Calculated properties

At the rev-vdW-DF2//r2SCAN+rVV10 level, H2 adsorbed on β-Si3N4(0001) with 6.0 OH and 6.0 NH per nm², carrying the product of O-H* + Ru(acac)2(CO)2 → O-Ru(acac)(CO)2* + Hacac (1.50 nm² cell) (remark: not checked against measurements; the precursor's own reaction is doubtful; the slab has a lower form) shows a molecular adsorption energy (negative if bound) of -0.33 eV.
According to optB88-vdW//r2SCAN+rVV10, tetrakis(dimethylamido)hafnium adsorbed on a full inhibitor layer of (dimethylamino)trimethylsilane (bound by SiMe3(NMe2) → SiC3H9* + C2H6N*; 1.1 per nm²) on Mo(110) surface covered by half a monolayer of oxygen on triply coordinated sites in a (2×1) pattern (1.82 nm² cell) (remark: not checked against measurements; it binds more strongly between the inhibitors) has a molecular adsorption energy (negative if bound) of -1.05 eV.
According to optB88-vdW//r2SCAN+rVV10, bis(ethylcyclopentadienyl)ruthenium adsorbed on a full inhibitor layer of butyl(dimethylamino)dimethylsilane (bound by SiMe2(nBu)(NMe2) → SiC8H20N* + ½ H2; 1.3 per nm²) on bare Cu(111) surface (1.48 nm² cell) (remark: not checked against measurements) has a molecular adsorption energy (negative if bound) of -1.10 eV.
At the rev-vdW-DF2//r2SCAN+rVV10 level, TiI4 adsorbed on a full inhibitor layer of (dimethylamino)trimethylsilane (bound by SiMe3(NMe2) + H* → SiC3H9* + C2H7N; 0.7 per nm²) on model SiOCH: methylated a-SiO₂, 2.8 Si-CH₃ nm⁻², 1.4 OH nm⁻² (1.45 nm² cell) (remark: not checked against measurements; one patch of a glass that a learned potential made; the slab may have a lower form) shows a molecular adsorption energy (negative if bound) of -0.56 eV.
According to rev-vdW-DF2//r2SCAN+rVV10, HfCl4 adsorbed on a full inhibitor layer of (dimethylamino)dimethyl(3,3,3-trifluoropropyl)silane (bound by SiMe2(C2H4CF3)(NMe2) → SiC6H13NF3* + CH3*; 1.3 per nm²), less one molecule per cell, on bare W(110) surface (1.48 nm² cell) (remark: not checked against measurements) has a molecular adsorption energy (negative if bound) of -2.58 eV.
According to HSE06-D3(BJ)//r2SCAN+rVV10, HfCl4 adsorbed on a full inhibitor layer of butanethiol (bound by BuSH + OH* → C4H9S* + H2O; 3.8 per nm²) on OH-terminated monoclinic HfO₂(1̄11) (2.3 terminal and 2.3 bridging OH nm⁻²) (1.31 nm² cell) (remark: not checked against measurements; it binds more strongly between the inhibitors) has a molecular adsorption energy (negative if bound) of -1.33 eV.
At the rev-vdW-DF2//r2SCAN+rVV10 level, MoO2Cl2 adsorbed on hydroxylated rutile SnO₂(110) surface, terminal OH density 4.7 nm⁻² and bridging OH density 4.7 nm⁻² (1.29 nm² cell) (remark: not checked against measurements; sensitive to the slab's thickness) shows a molecular adsorption energy (negative if bound) of -0.68 eV.
According to r2SCAN+rVV10, H2 adsorbed on a full inhibitor layer of acetic acid (bound by AcOH → C2H3O2* + ½ H2; 5.6 per nm²) on clean TiN(100) (1.78 nm² cell) (remark: this method missed its lab check on layers' densities and losses) has a molecular adsorption energy (negative if bound) of -0.11 eV.
At the r2SCAN+rVV10 level, MoO2Cl2 adsorbed on a full inhibitor layer of (dimethylamino)trimethylsilane (bound by SiMe3(NMe2) → SiC5H14N* + ½ H2; 1.9 per nm²), less one molecule per cell, on clean distorted cubic-phase TaN(100) (1.54 nm² cell) (remark: not checked against measurements; a better pose may have been missed; its electronic state is in doubt; the ideal slab's distortion is peculiar to this cell) shows a molecular adsorption energy (negative if bound) of -5.55 eV.
At the HSE06-D3(BJ)//r2SCAN+rVV10 level, MoO2Cl2 adsorbed on Si(100)-(2×1) with one Si–NH₂ and one Si–H per dimer and all Si–NH₂ sites along the same edge of the row (1.18 nm² cell) (remark: not checked against measurements) shows a molecular adsorption energy (negative if bound) of -1.35 eV.
According to rev-vdW-DF2//r2SCAN+rVV10, bis(ethylcyclopentadienyl)manganese adsorbed on bare Ru(0001) surface (1.01 nm² cell) (remark: this method missed its lab check on desorption; crowded by its periodic images; the adsorbed molecule has a nearly broken bond; the gas's spin state is unsure) has a molecular adsorption energy (negative if bound) of -4.27 eV.
According to rev-vdW-DF2//r2SCAN+rVV10, H2 adsorbed on model native oxide of copper, Cu₂O(100) with 5.6 bridging OH per nm², holding the surface product of O-H* + MoOF₄ → O-MoOF₃* + HF (1.43 nm² cell) (remark: not checked against measurements; the precursor's own reaction is doubtful) has a molecular adsorption energy (negative if bound) of -0.07 eV.
At the optB88-vdW//r2SCAN+rVV10 level, H2 adsorbed on AlN(0001), with NH2 on three in four of the top Al atoms and NH3 on the rest, carrying the product of N-H* + Mo(NMe2)4 → N-Mo(NMe2)3* + HNMe2 (1.00 nm² cell) (remark: not checked against measurements; its electronic state is in doubt; the polar slab has an unscreened field; the precursor's own reaction is doubtful; the reference surface relaxed to a lower form) shows a molecular adsorption energy (negative if bound) of -0.13 eV.
According to r2SCAN+rVV10, methoxo(methyl)bis(methylcyclopentadienyl)hafnium adsorbed on NH₂/OH/NH-terminated amorphous Si₂N₂O (1.7, 3.4 and 3.4 groups/nm², respectively) (1.18 nm² cell) (remark: not checked against measurements; one patch of a glass that a learned potential made; the slab has a lower form) has a molecular adsorption energy (negative if bound) of -1.14 eV.
According to optB88-vdW//r2SCAN+rVV10, bis(ethylcyclopentadienyl)ruthenium adsorbed on bare Ta(110) (1.23 nm² cell) (remark: not checked against measurements; the adsorbed molecule has a nearly broken bond) has a molecular adsorption energy (negative if bound) of -3.80 eV.
At the r2SCAN+rVV10 level, MoCl5 adsorbed on a full inhibitor layer of butanethiol (bound by BuSH → C4H9S* + H*; 3.6 per nm²), less one molecule per cell, on bare CoSi2(111), ending in a Si-Co-Si trilayer (1.10 nm² cell) (remark: not checked against measurements) shows a molecular adsorption energy (negative if bound) of -2.59 eV.
According to rev-vdW-DF2//r2SCAN+rVV10, HfCl4 adsorbed on a full inhibitor layer of aniline (bound by aniline → aniline*; 1.3 per nm²), less one molecule per cell, on bare Ir(111) (1.59 nm² cell) (remark: not checked against measurements; a better pose may have been missed) has a molecular adsorption energy (negative if bound) of -1.98 eV.
According to r2SCAN+rVV10, HfCl4 adsorbed on bare tetragonal W2N(001), of the β-Mo2N type (1.46 nm² cell) (remark: not checked against measurements; the slab has a lower form) has a molecular adsorption energy (negative if bound) of -4.76 eV.
At the HSE06-D3(BJ)//r2SCAN+rVV10 level, tetrakis(dimethylamido)hafnium adsorbed on Ge(100)-2×1:H, with a single H on every dimer atom (1.28 nm² cell) (remark: not checked against measurements) shows a molecular adsorption energy (negative if bound) of -0.85 eV.
According to r2SCAN+rVV10, (cyclopentadienyl)tris(dimethylamido)hafnium adsorbed on Si0.5Ge0.5(100)-(2×1), with one H on each dimer atom (1.22 nm² cell) (remark: not checked against measurements; one random arrangement of the alloy) has a molecular adsorption energy (negative if bound) of -0.67 eV.
According to HSE06-D3(BJ)//r2SCAN+rVV10, tetrakis(ethylmethylamido)hafnium adsorbed on OH-functionalized 4H-SiC(0001) with one group on each top-layer Si atom (1.80 nm² cell) (remark: not checked against measurements; on the hexagonally stacked one of this polytype's two terraces) has a molecular adsorption energy (negative if bound) of -0.85 eV.
According to r2SCAN+rVV10, Mo(CO)6 adsorbed on hydroxylated (0001) face of hexagonal wurtzite ZnO with OH in bridging positions at 5.6 groups per nm² (1.08 nm² cell) (remark: not checked against measurements; the polar slab has an unscreened field) has a molecular adsorption energy (negative if bound) of -0.59 eV.
According to optB88-vdW//r2SCAN+rVV10, H2 adsorbed on amorphous TiO₂ surface with 4.1 OH groups per nm² after tetrakis(dimethylamido)molybdenum reacts with O-H* to form O-Mo(NMe2)3* and release dimethylamine (1.46 nm² cell) (remark: not checked against measurements; one patch of a glass that a learned potential made; the precursor's own reaction is doubtful) has a molecular adsorption energy (negative if bound) of -0.07 eV.